1. HfTi3S7O (Amm2, No. 38): SevenNet-l3i5 (machine-learned potential) (remark: doubtful: the cell and its end members may not have kept one structure) ΔE_mix vs. Cmmm HfTi3O8 and Cmmm HfTi3S8 45.59 meV per atom